formula & symmetry & case & method & remark & result & experiment \\
\hline
Rb2ScCl5 & P4/mmm & - & PET-OMat-S (machine-learned potential) & - & ΔE_f -2.25 eV atom⁻¹ & - \\
ZnTe & P6_422 & - & PBEsol & - & ΔE_f -0.27 eV atom⁻¹ & ZnTe (F-43m): formation enthalpy -28.1 kcal/mol, or -0.609 eV/atom (298 K) \\
ordered Mg0.25Zn0.75Te & P-4m2 & - & MS-B86bl & - & volume per atom 30.4 Å3/atom & - \\
ordered Sn0.25Si0.75 & P-4m2 & +3% uniaxial strain along [100], other dimensions held & SCAN & - & strain energy per atom 10.14 meV atom⁻¹; σ_uniaxial (tensile > 0) 4.506 GPa & - \\
GaGeTe & C2/m & +1.5% uniaxial strain along [100] & rVV10 & doubtful: it relaxed to a cell whose proportions differ from the given one's by over 8% & volume per atom 29.4 Å3/atom & - \\
ordered Al0.5Ga1.5O3 & Pc & - & PBEsol & - & static dielectric constant κ 15.7 & - \\
C2F4 & P2_1/c & at 4 GPa & r²SCAN+D3(BJ) & - & lowest q = 0 optical phonon frequency ν_opt (minus sign if imaginary) 85.31 cm⁻¹ & - \\
WAlO4 & C2/m & +1.5% shear strain between [100] and [010] & PBEsol & - & lowest q = 0 optical phonon frequency ν_opt (minus sign if imaginary) 155.3 cm⁻¹ & - \\
Sc2Si & I4/mcm & - & r2SCAN & - & density of states N(E) averaged over approximately E_F ± 0.2 eV 1.363 states/eV per atom & - \\
Y2PtAg & Fm-3m & - & r2SCAN & doubtful: two programs disagree under PBEsol & room-temperature resistivity 19.6 μΩ cm & - \\
Sn2GeSi2 & R-3m & -0.8% biaxial strain in the (0001) plane & LDA & - & volume per atom 25.3 Å3/atom & - \\
ordered PtSn0.25Si0.75S & P1 & - & r2SCAN & - & volume per atom 17.2 Å3/atom & - \\